Computed values

VTi5C3 (space group Cmmm), neutral vanadium monovacancy, 36-site supercell by r²SCAN => mean outward shift of the defect site's first shell of neighbours 0.046 Å, largest shift of a host atom 0.103 Å
Ti2ZrHfN4 (space group R-3m), neutral antisite zirconium on the titanium sublattice, 32-site supercell by r²SCAN => mean outward shift of the defect site's first shell of neighbours 0.054 Å, largest shift of a host atom 0.060 Å
RhIrLaSb2 (space group P4/nmm), neutral antimony monovacancy (5-fold site), 30-site supercell by r²SCAN => mean outward shift of the defect site's first shell of neighbours -0.223 Å, largest shift of a host atom 0.276 Å
Pt2SnNbS8 (space group C2/m), neutral antisite platinum on the sulfur sublattice (site 2 of 4), 24-site supercell by r²SCAN+rVV10 => mean outward shift of the defect site's first shell of neighbours -0.217 Å, largest shift of a host atom 1.240 Å
ordered Ga0.5Al0.5P (space group P3m1), neutral antisite aluminum on the gallium sublattice (site 3 of 4), 48-site supercell by r²SCAN => mean outward shift of the defect site's first shell of neighbours 0.003 Å, largest shift of a host atom 0.003 Å
ordered BaIn3.5Al0.5 (space group P-4m2), neutral antisite indium on the aluminum sublattice, 40-site supercell by r²SCAN => mean outward shift of the defect site's first shell of neighbours 0.092 Å, largest shift of a host atom 0.096 Å
HfCu2Se3 (space group P2_1/m), neutral antisite copper on the hafnium sublattice, 24-site supercell by r²SCAN+D3(BJ) => mean outward shift of the defect site's first shell of neighbours 0.006 Å, largest shift of a host atom 0.207 Å
ordered AlP0.5As0.5 (space group R3m), neutral arsenic monovacancy (site 4 of 4), 48-site supercell by r²SCAN => mean outward shift of the defect site's first shell of neighbours -0.262 Å, largest shift of a host atom 0.322 Å
InZnCa (space group P31m), neutral zinc monovacancy, 27-site supercell by r²SCAN => mean outward shift of the defect site's first shell of neighbours 0.242 Å, largest shift of a host atom 0.746 Å
Al3RhNb2 (space group P6_3/mmc), neutral aluminum monovacancy, 36-site supercell by r²SCAN => mean outward shift of the defect site's first shell of neighbours -0.038 Å, largest shift of a host atom 0.200 Å
CaSrNI (space group R3m), neutral strontium monovacancy, 28-site supercell by r²SCAN => mean outward shift of the defect site's first shell of neighbours 0.250 Å, largest shift of a host atom 0.261 Å
Al7CuY2 (space group P4mm), neutral antisite aluminum on the yttrium sublattice (next to 16 Al), 30-site supercell by r²SCAN => mean outward shift of the defect site's first shell of neighbours 0.000 Å, largest shift of a host atom 0.128 Å